transition-state theory on r²SCAN+rVV10 run on a-SiO₂ slab with 4.1 surface OH per nm², bis(cyclopentadienyl)dimethylhafnium adsorbed on a full inhibitor layer of bis(dimethylamino)dimethylsilane (bound by SiMe2(NMe2)2 + H* → SiC4H12N* + C2H7N; 2.1 per nm²), 1.45 nm² cell (remark: not checked against measurements; one patch of a glass that a learned potential made; the slab has a lower form; with estimated vibrations) finished: Arrhenius parameter E_a of molecular desorption at 250 °C = 0.73 eV, log10 of the attempt frequency for molecular desorption in s⁻¹ at 250 °C = 17.8, log10(k_des/s⁻¹) for molecular desorption at 150 °C = 9.1, log10(k_des/s⁻¹) for molecular desorption at 250 °C = 10.8, log10(k_des/s⁻¹) for molecular desorption at 350 °C = 11.9
ωB97M-V without VV10//ωB97X-D3(BJ) run on gaseous BCl3(NCMe), name: (acetonitrile)trichloroboron (remark: not checked against measurements) finished: isotropic static electronic polarizability = 13.3 Å3
PBE0-D3(BJ) run on gas-phase reaction InMe2(acac) → InMe2 + acac, acac: acetylacetonato finished: d(In-O) to the leaving ligand in the reactant = 2.169 Å, summed Wiberg-Mayer bond order to the departing ligand = 0.82, Bader charge of the leaving ligand in the reactant = -0.73 e, vertical bond dissociation energy, electronic energy only = 471 kJ/mol
r²SCAN+rVV10//rev-vdW-DF2 run on CHCHO adsorbed on Mo(321) (remark: the same calculation in rev-vdW-DF2 missed its lab check) finished: ΔE_form with CH₄, H₂O and H₂ gases as the energy reference = 0.80 eV